Task: estimate the DFT-LDA result for WO3 in P4/nmm.
Answer: computed widest gap near the Fermi level 0.423 eV and computed gap between filled and empty levels 0.423 eV
When WO3 (phase not stated) is measured, the band gap is 2.8 eV (indirect, approximate).